DFT results

Compound, Symmetry, System, Theory, Result
zinc-blende GaAs, F-43m, Cu on Ga's site next to O on As's site, r²SCAN, transition level above valence band (0/-1) 0.15 eV
MnICl, P21/c, -, HSE06, calculated layer band gap 3.75 eV